crystal & symmetry & method & result \\
\hline
K4MnCl6 & R-3c & r2SCAN+U+rVV10 & cell volume per atom 27.3 Å³/atom \\
CoAlB$_{3}$O$_{8}$H & Fmm2, #42 & r2SCAN, at 300 K with vibrations & equilibrium volume at 300 K (r2SCAN + phonons) 7.16 Å³/atom \\
Tl$_{2}$Se & P6$_{3}$/mmc, #194 & r2SCAN+rVV10 & cell volume per atom 32.6 Å³/atom \\
GaNbSbO5 & P21/c, No. 14 & r2SCAN+rVV10 & ρ 5.88 g/cm3; E$_{compound}$ − E$_{competing}$ phases 67 meV per atom; cohesive energy 5.57 eV per atom; DOS at the Fermi level 0.00 per eV per atom \\
SnZr$_{2}$MgO$_{6}$ & P-1, #2 & r2SCAN+rVV10 & ρ 5.53 g/cm3; E$_{compound}$ − E$_{competing}$ phases 68 meV per atom; cohesive energy 6.55 eV per atom \\
PdRu$_{3}$Fe$_{4}$ & P-6m2, #187 & DFT-r2SCAN & ρ 9.98 g/cm3; E$_{compound}$ − E$_{competing}$ phases 178 meV per atom; cohesive energy 5.06 eV per atom; DOS at the Fermi level 0.83 per eV per atom \\
SnPdFeGeS$_{4}$ & P1, #1 & r2SCAN+rVV10 & net magnetic moment μ 0.00 Bohr magnetons per atom \\
Rh$_{2}$Si$_{2}$Se & Pbcn, #60 & r2SCAN+rVV10 & cell volume per atom 16.3 Å³/atom \\